crystal, space group, method, electron effective mass [m_0]
Mg2ZnCd3Se4Te2, P1, DFT-r2SCAN, 0.14
ordered Mg₀.₆Zn₀.₄O, #166, DFT (LDA), 0.30